DFT results

When the (11-20) face of Sc<sub>2</sub>AsSe (space group R-3m) (t<sub>film</sub> = 3.8 Å) is calculated with r²SCAN, the average DOS within approximately ±0.2 eV of the Fermi level is 0.719 states/eV per atom.
We ran HISS on a (100) film of Fr<sub>2</sub>SnI<sub>4</sub> (with a thickness of about 9 Å, orientation given in the ordered crystal's own axes) and found that its calculated lowest direct bandgap is 1.827 eV.
We ran BEEF-vdW on the (010) face of BaPd<sub>2</sub>Al<sub>5</sub> (space group Immm) (t<sub>film</sub> = 14.6 Å) and found that its average DOS within approximately ±0.2 eV of the Fermi level is 0.389 states/eV per atom.
We ran r²SCAN on a neutral Cd vacancy (VCd) (site 2 of 2) in Cd<sub>2</sub>HgZn<sub>2</sub>Te<sub>5</sub> (space group Cm) (30-site supercell) and found that its mean outward NN displacement Δr around the defect is -0.276 angstrom and its maximum host-atom displacement Δr<sub>max</sub> is 0.290 angstrom.